DFT results

| crystal | symmetry | case | functional | result |
|---|---|---|---|---|
| CaCu<sub>2</sub>SiS<sub>4</sub> | I-42m, no. 121 | uniaxial strain ε = +0.8% along [100] | LDA | lowest ω<sub>opt</sub>(Γ) (< 0 if imaginary) 53.73 1/cm |
| MgGeN<sub>2</sub> (magnesium germanium nitride) | R3m, no. 160 | - | r2SCAN | lowest ω<sub>opt</sub>(Γ) (< 0 if imaginary) 162.0 1/cm; lattice thermal conductivity (κ<sub>xx</sub> + κ<sub>yy</sub> + κ<sub>zz</sub>)/3 at 300 K 54.98 W/mK; κ<sub>L</sub> perpendicular to c at 300 K 62.09 W/mK; c-axis κ<sub>lat</sub> at 300 K 40.76 W/mK; isotropic average of the lattice thermal conductivity tensor at 300 K in the absence of isotopic disorder 62.55 W/mK |
| Hf<sub>3</sub>Cu | P4/mmm, no. 123 | - | optPBE-vdW | lowest ω<sub>opt</sub>(Γ) (< 0 if imaginary) 77.66 1/cm |
| MgGa<sub>2</sub>S<sub>3</sub>Se | P1, no. 1 | fixed CdGa<sub>2</sub>S<sub>3</sub>Se cell | PBEsol | lowest ω<sub>opt</sub>(Γ) (< 0 if imaginary) 92.61 1/cm; average high-frequency dielectric constant 5.728; n<sub>∞</sub> (orientational average) 2.393 |